Simulation summary

* Fm-3m NbC(100) on Fd-3m MgRh2O4(100): r2SCAN+rVV10 d<sub>min</sub> (film–substrate) 1.86 Å, interface dipole -1.28 eV
* IrO<sub>2</sub>(100) deposited on ZnSb<sub>2</sub>O<sub>6</sub>(100): r2SCAN+rVV10 d<sub>min</sub> (film–substrate) 1.99 Å, interface dipole -0.33 eV
* CoSi<sub>2</sub>(111) deposited on rhombohedral Ga<sub>2</sub>O<sub>3</sub>(0001): r2SCAN+rVV10 d<sub>min</sub> (film–substrate) 1.76 Å, interface dipole 1.31 eV
* Ti<sub>2</sub>Se(010) deposited on Ba<sub>2</sub>ZnN<sub>2</sub>(101): r2SCAN+rVV10 d<sub>min</sub> (film–substrate) 1.83 Å, interface dipole 2.99 eV